DFT results

formula	case	theory	remark	result
a-InGaZnO (In:Ga:Zn = 2:1:3)	O atom (bonded to 2 In and 2 Zn; 3.59 Å from the defect) at an O vacancy (charge 0; the missing O was bonded to 3 In and 1 Zn; nearest metals In at 2.2 Å, In at 2.3 Å, Zn at 2.4 Å, Zn at 3.2 Å and Zn at 3.2 Å)	r2SCAN	such values missed their lab check; a learned potential made the glass; it may ionize in a larger cell; includes a lasting rearrangement of the glass; the sign means little, as η is near 1	¹⁷O QCC (C_Q) 3.31 MHz; EFG asymmetry parameter η 0.94
amorphous Ga-Zn oxide (Ga:Zn = 1:2)	O atom (bonded to 1 Ga and 3 Zn at 1.87 to 2.10 Å), defect-free, quenched sample 7	r2SCAN with semicore states	such values missed their lab check; a learned potential made the glass	¹⁷O QCC (C_Q) -2.67 MHz